Simulation summary

Formula  Space group  Case  Theory  Remark  Result
GeO₄V  I4̄  -3% strain along the [001] axis, no transverse cell relaxation  DFT (LDA)  -  density of states N(E) averaged over approximately EF ± 0.2 eV 0.569 states/eV per atom; spin polarisation in the vicinity of the Fermi level 99.50 %; max. atomic spin moment ms 0.875 μ_B
Ag₃CuNi  Cm  P = 4 GPa  DFT (r2SCAN)  without LO-TO splitting  top zone-centre optical mode 210 cm^-1